First-principles data

Calculations on the NbBr + O⁺ + 2e⁻ channel in the electron ionization of gas-phase NbOBr with B2GP-PLYP-D3(BJ)//ωB97X-D3(BJ) (remark: not checked against measurements) yield a thermodynamic energy threshold E_thr at 0 K of 21.37 eV.

Calculations on a Si monovacancy in HfSiO₄ in No. 141 (M_tot = 2 μ_B at q = -2, M_tot = 1 μ_B at q = -3) with HSE (remark: one charge is never the lowest (negative U); the spin is unsure) yield a ΔQ in the one-dimensional configuration coordinate diagram (-2/-3) of 4.65 amu^½ Å and a maximum atomic displacement between charge states -2 and -3 of 0.27 Å.

With LAK + Boltzmann transport with a constant mean free path, we obtain for SrPb in No. 63 (r²SCAN meta-GGA geometry, axes labelled b, a, c from longest to shortest) (remark: the same calculation in r2SCAN missed its lab check; so anisotropic that a polycrystal's value can lie far from the mean) an effective carrier density derived from the magnitude of the averaged Hall coefficient at 295 K of 0.657 ×10²² cm⁻³ and a Hall mobility per nm of mean free path at 295 K of 2.65 cm2/V·s.

With ωB97M-V//r2SCAN+rVV10, we obtain for the reaction Hf(NO3)4 → Hf(NO3)3* + NO3* on amorphous TiO2 with 4.1 OH per nm² (1.46 nm² cell) (remark: r2SCAN+rVV10 missed its lab check on barriers; a lower path may exist; one patch of a glass that a learned potential made) an activation energy from the adsorbed state of 0.82 eV and a transition-state energy relative to the separated reactants of -1.03 eV.

With ωB97M-V//ωB97X-D3(BJ), we obtain for the Zn(NiPr₂)⁻ + H dissociation channel of electron attachment to an isolated ZnH(NiPr₂) molecule (remark: not checked against measurements) a thermodynamic energy threshold E_thr at 0 K of 2.23 eV.

Calculations on the reaction MoCp2H2 → MoH(C5H5)2* + H* (MoCp2H2 = bis(cyclopentadienyl)dihydridomolybdenum) on model native oxide of Cu: Cu₂O(100), bridging OH coverage 5.6 per nm² (A = 1.43 nm² per cell) with HSE06-D3(BJ)//r2SCAN+rVV10 (remark: r2SCAN+rVV10 missed its lab check on barriers; a lower path may exist) yield an activation energy from the adsorbed state of 2.16 eV and a transition-state energy relative to the separated reactants of 0.98 eV.

Calculations on a WS₂-MoS₂-WS₂ sandwich structure with AbA-CaC-AbA stacking order (site letters run upward, cations lowercase and anions uppercase, layers constrained to equal in-plane lattice constants) with DFT-LDA (remark: not checked against measurements) yield a valence band maximum with respect to the top-surface vacuum level of -5.457 eV and a CBM energy referenced to the top-surface vacuum level of -4.440 eV.

With ωB97M-V//ωB97X-D3(BJ), we obtain for the TaCl₄ + H⁻ channel of DEA to gaseous TaHCl₄ (remark: not checked against measurements) a thermodynamic energy threshold E_thr at 0 K of 1.63 eV.

With ωB97X-D3(BJ), we obtain for gaseous Si(NH2)⁻ (triplet, anion of: amidosilicon) (remark: a ground state's spin is unsure; the ion is at best metastable) a zero point energy (ZPE) of 0.656 eV.

With rev-vdW-DF2, we obtain for the conversion of surface-bound RhCl(PF₃)₂ and AlH₃ into surface-bound Rh(PF₃)₂ and AlH₃Cl on Rh(111) (remark: this method puts whole depositions too far uphill) a reaction energy at infinite separation of the adsorbed species of -0.64 eV.

Calculations on gaseous Rh(PF3)4⁻ (singlet, anion of: tetrakis(trifluorophosphine)rhodium) with ωB97X-D3(BJ) yield a Hirshfeld charge of the rhodium atom of -0.13 e and a Hirshfeld charge on each trifluorophosphine ligand of -0.22 e.

With r²SCAN, we obtain for a Zn atom (bonded to 4 O at 1.93 to 2.14 Å) in amorphous In-Ga-Zn oxide (In:Ga:Zn = 4:1:1) (defect-free, quenched sample 1) (remark: such values missed their lab check; a learned potential made the glass) a ⁶⁷Zn C_Q of 24.7 MHz and a quadrupolar asymmetry of 0.23.

Calculations on the gas-phase reaction InMe3 → InMe2 + Me with PBE0-D3(BJ) yield an In-C internuclear distance to the outgoing ligand in the undissociated reactant of 2.166 Å, an overall Wiberg-Mayer bond order between the leaving ligand and the rest of the complex of 0.84, a relaxed force constant of the dissociating bond of 184 N/m, a q_Bader(LG), reactant (LG = leaving group) of -0.41 e and a De (frozen fragment geometries) of 306 kJ/mol.

Calculations on the gas-phase dissociative electron attachment e⁻ + PCl2(NEtMe) → PCl2⁻ + NEtMe with B2GP-PLYP-D3(BJ)//ωB97X-D3(BJ) (remark: not checked against measurements) yield a thermodynamic energy threshold E_thr at 0 K of 1.54 eV.

With scalar-relativistic Hartree-Fock, we obtain for an isolated neutral Sr–I atom pair (lowest electronic state found, relative to the separated-atom limit) (remark: not checked against measurements) an interaction energy at a separation of 0.35 Å of 8012.4 eV, an interaction energy at a separation of 0.4 Å of 5510.7 eV, an interaction energy at a separation of 0.45 Å of 3931.3 eV, an interaction energy at a separation of 0.5 Å of 2911.3 eV, an interaction energy at a separation of 0.6 Å of 1703.9 eV and an interaction energy at a separation of 0.7 Å of 1022.5 eV.

Calculations on a Si dangling bond (backed by three Si, a centre of the Pb family) with added H near the interface of SiO₂/Si₀.₇₅Ge₀.₂₅(110) strained to Si (located in Si₀.₇₅Ge₀.₂₅, interface 2 at a distance of 0.8 Å) with HISS (remark: one site in one model; shallow levels aren't counted; a lower structure may be missing) yield a sole stable charge state within the Si₀.₇₅Ge₀.₂₅ band gap of 0.00 e.

With HSE, we obtain for Zn in an interstitial position in c-Si (lowest formation energy configuration for each q) a triply degenerate eigenvalue of the elastic dipole tensor (q = 0, > 0 for dilatation of the crystal) of 6.3 eV.

Calculations on one Zn atom on free-standing monolayer 1H-MoS2 with a vacancy of one Mo and three of its S neighbours (cut from the upper face) with RPBE on r2SCAN+rVV10 geometries (remark: the same calculation in r2SCAN+rVV10 missed its lab check) yield an E_ads at the most favorable site, referenced to the isolated atom, positive for binding of 0.82 eV and an energy at the most stable site relative to an adatom on the pristine sheet of -0.97 eV.

With r2SCAN on r2SCAN+rVV10 geometries, we obtain for a surface Si atom (bonded to 4 Ni, and to N of the adsorbate; 0.2 Å above the adsorbate-free surface's top heavy atom) beside intact adsorbed N2O on pristine (010) facet of Pnma NiSi (smallest lattice constant b) (areal coverage of 0.89 per square nanometer) (remark: the thin slab distorts; the surface is metastable, as it has a lower form; at best metastable, as a reacted form is lower; a bond of the surface opens) a Bader effective charge of silicon in the ground state of 0.99 e and a Bader charge of Si with the core hole (hole charge included) of 0.37 e.

Calculations on an O atom (bonded to 2 In and 2 Zn at 1.95 to 2.21 Å) in amorphous InGaZnO4 (defect-free, quenched sample 3) with r2SCAN with semicore states (remark: such values missed their lab check; a learned potential made the glass) yield a C_Q (e²qQ/h) of ¹⁷O of -3.33 MHz.

With transition-state theory on r2SCAN+rVV10, we obtain for the etch step (*N)2(*NH)GeF + HF(g) + H2O(g) → (*N)2GeF2···*NH2 + H2O(g) (HF adding across the Ge-N back bond (to *NH), with H2O as the proton's relay; Ge in place of the reacting Si atom) on β-Si3N4(0001) with 6.0 NH2 and 6.0 NH per nm² (1.50 nm² cell) (remark: this method missed its lab check on barriers) a log10 k (k in s⁻¹, reaction from the adsorbed state, 25 °C) of -3.2, a log10 k (k in s⁻¹, reaction from the adsorbed state, 250 °C) of 3.2 and a log10 k (k in s⁻¹, reaction from the adsorbed state, 600 °C) of 6.7.

With HSE06 on r2SCAN geometries, we obtain for an O atom (bonded to 2 In and 2 Zn at 2.02 to 2.16 Å) in amorphous indium-zinc oxide (1:2 In:Zn) (defect-free quenched configuration #1) (remark: such values missed their lab check; a learned potential made the glass) a C_Q (e²qQ/h) of ¹⁷O of 1.89 MHz.

With scalar-relativistic r2SCAN, we obtain for an isolated neutral V–Tc atom pair (minimum-energy electronic state among those found) an excitation energy from the lowest to the next electron configuration found at 0.3 Å of 0.06 eV, an excitation energy from the lowest to the next electron configuration found at 0.35 Å of 0.63 eV, an excitation energy from the lowest to the next electron configuration found at 0.4 Å of 0.67 eV, an excitation energy from the lowest to the next electron configuration found at 0.45 Å of 0.93 eV, an excitation energy from the lowest to the next electron configuration found at 0.5 Å of 0.87 eV and an excitation energy from the lowest to the next electron configuration found at 0.6 Å of 0.10 eV.

With r2SCAN+rVV10, we obtain for a substrate-free ZrO₂ film with a thickness of 2 cation layers, cut parallel to the (001) plane of the polar Pca21 crystal (polar c axis, 2 O replaced by 2 F apiece on each surface per 27 Å² cell, faces labeled by the as-cut polarization) (remark: not checked against measurements; the film left that phase as it relaxed, and what it became depends on the search) a mean bond distance from F to its 2 nearest-neighbor cations at the surface the polarization points away from of 2.12 Å, a mean net atomic charge from Bader analysis for fluorine bonded to 2 cations on the face at the negative end of the polarisation of -0.75 e, a mean bond distance from O to its 3 nearest-neighbor cations at the surface the polarization points away from of 2.08 Å and a mean net atomic charge from Bader analysis for oxygen bonded to 3 cations on the face at the negative end of the polarisation of -1.29 e.